Formula & Space group & Theory & Atomic volume [Å3/atom] \\
\hline
Hf2N3Na & P-3m1 & BEEF-vdW & 12.8 \\